Computed values

Fe_3 cluster on 1L-MoS<sub>2</sub>, putative global minimum, unreacted with the surface by rev-vdW-DF2 (remark: the same calculation in r2SCAN+rVV10 missed its lab check; rests on an intact structure that is metastable against reacting with the surface) -> per-atom dissociation energy of the supported cluster into isolated adatoms 0.48 eV, E<sub>detach</sub> (one atom to an isolated adatom) 0.88 eV, ΔE per atom relative to bulk metal 2.27 eV, binding energy per atom relative to free atoms (positive = bound) 2.76 eV
t-ZrO<sub>2</sub>, W at the Zr position (WZr), μ<sub>i</sub> = μ<sub>i</sub>(pure element) for every species by rev-vdW-DF2 with HSE06 band edges (remark: not checked against measurements) -> midgap formation energy 4.34 eV, defect charge state q (E<sub>F</sub> at midgap) 2 e
amorphous SiO2 with 4.1 OH per nm², carrying the product of O-H* + Mo(C6H6)2 → O-Mo(C6H6)(C6H6·H)*, reaction Mo(C6H6)(C6H6·H)* + H2 → MoH(C6H6)(C6H6·H)* + H* (with that H on an atom that held the fragment, and then MoC12H14 leaves to the gas), surface cell area 1.45 nm² by optB88-vdW//r²SCAN+rVV10 (remark: not checked against measurements; one patch of a glass that a learned potential made; the precursor's own reaction is doubtful; the slab has a lower form) -> reaction energy from the separated reactants to the adsorbed products 0.01 eV, net reaction energy with reactants and products at infinite separation 1.54 eV, E<sub>des</sub> of the gaseous product 1.52 eV
CpAl(CH<sub>3</sub>CH(CH<sub>2</sub>)CH<sub>3</sub>)2 on Al/Rh-terminated RhAl(110) by RPBE//rev-vdW-DF2 (remark: the same calculation in rev-vdW-DF2 missed its lab check; some starts fell apart, so it may be short-lived) -> formation energy relative to gas-phase Al(CH<sub>3</sub>CH(CH<sub>2</sub>)CH<sub>3</sub>)2Cp -0.08 eV, ΔE<sub>f</sub> (vs. Al(s), CH<sub>4</sub>(g), H<sub>2</sub>(g)) 12.77 eV
zinc blende Ge<sub>0.5</sub>Si<sub>0.5</sub> in F-43m, cubic, Pt at the Si position (PtSi), ordered model, charge q = 0 by DFT-r2SCAN (remark: rough, as its electronic state depends on the k-points; rough, as an atom is too loosely held to be harmonic) -> bond-stretching force constant k between Pt and its nearest Ge neighbor 9.5 eV/Å², Pt–Ge stretching force constant for the 2nd to 4th nearest Ge atoms 7.9 eV/Å²
PO on Si-terminated RhSi(011) in the MnP structure, indexed with b < a < c by RPBE//rev-vdW-DF2 (remark: the same calculation in rev-vdW-DF2 missed its lab check) -> ΔE<sub>f</sub> (vs. H<sub>2</sub>O(g), PH<sub>3</sub>(g), H<sub>2</sub>(g)) -0.83 eV
two-atom system of uncharged As and Sr in free space, lowest electronic state identified by scalar-relativistic r²SCAN -> highest occupied orbital eigenvalue ε<sub>H</sub> at 0.3 Å -3.84 eV, highest occupied orbital eigenvalue ε<sub>H</sub> at 0.35 Å -3.31 eV, highest occupied orbital eigenvalue ε<sub>H</sub> at 0.4 Å -2.73 eV, highest occupied orbital eigenvalue ε<sub>H</sub> at 0.45 Å -3.32 eV, highest occupied orbital eigenvalue ε<sub>H</sub> at 0.5 Å -4.02 eV, highest occupied orbital eigenvalue ε<sub>H</sub> at 0.6 Å -3.32 eV
bcc Mo(001) / fcc Ir(001) junction, stacking from bottom to top, 10:13 coincidence cell, strain ≤ 0.8%, close-packed rows rotated by 15° from one crystal to the next by DFT-PBEsol (remark: the same calculation in r2SCAN missed its lab check; an idealized interface) -> adhesion work of Ir atop Mo 5.24 J/m2
amorphous indium gallium oxide with an atomic In:Ga ratio of 1:5, O atom (bonded to 3 Ga at 1.81 to 1.98 Å) (the lower in coupling of 2 such), defect-free quenched configuration #2 by r²SCAN with semicore states (remark: such values missed their lab check; a learned potential made the glass; the sign means little, as η is near 1) -> NQCC C_Q for ¹⁷O -3.84 MHz
Sb_Se point defect in suspended monolayer 2H-MoSe<sub>2</sub> by dielectric-dependent range-separated hybrid r²SCAN (remark: such values missed their lab check) -> E(0/+) - E<sub>VBM</sub> 0.21 eV, E<sub>CBM</sub> - E(0/+) 2.23 eV, vacuum-aligned ε(+1/0) -5.78 eV, E(-/0) - E<sub>VBM</sub> 1.00 eV, E<sub>CBM</sub> - E(-/0) 1.44 eV, vacuum-aligned ε(0/-1) -4.99 eV
the gas-phase dissociative ionization e⁻ + Fe(OH)(Me-amd) → Fe(OH) + Me-amd⁺ (rearranged) + 2 e⁻, Me-amd: N,N'-dimethylacetamidinato by B2GP-PLYP-D3(BJ)//ωB97X-D3(BJ) (remark: not checked against measurements; a ground state's spin is unsure) -> thermochemical reaction threshold ΔE(0 K) 12.29 eV
HO<sub>2</sub>⁻-mediated Ge–H bond oxidation of the SiGe model cluster Ge(GeH<sub>3</sub>)<sub>2</sub>(SiH<sub>3</sub>)–H in aqueous solution, 3 extra explicit waters, c(etchant) = 1 mol/L, oxidation in one step by ωB97M-V/SMD//B3LYP-D4 (remark: this method missed its lab check) -> ΔE<sub>elec</sub> of the reactant complex vs. separated reactants -28.6 kJ/mol, relative electronic energy of the product complex (separated reactants set to zero) -387.7 kJ/mol